Computed values

trigonal Th2AmO6 (P-3m1)
functional: DFT-r2SCAN
net magnetic moment μ: 0.00 μB per atom

triclinic MgMn5O9F (P1)
functional: r2SCAN+U
net magnetic moment μ: 0.62 μB per atom

trigonal Cu2MgO4 (P3m1)
functional: DFT-r2SCAN
net magnetic moment μ: 0.38 μB per atom

LaCo2Si (R-3m)
functional: DFT-r2SCAN
net magnetic moment μ: 0.00 μB per atom